Computed values

Crystal & Space group & Theory & Density [g/cm³] & Energy above competing phases [meV/atom] & Cohesive energy [eV/atom] \\
\hline
MnCr₅O₁₆ & No. 14 & r²SCAN & 3.16 & 20 & 4.78 \\